PET-OMat-S (machine-learned potential) run on Fe-Ni compound Fe₇Ni (Cmmm, orthorhombic) finished: volume = 11.4 Å3/atom